DFT results

When Mn5Cr3Co4Ge4 (P-43m) is calculated with MACE-MPA-0 (machine-learned potential), the cell volume per atom is 12.0 A^3/atom.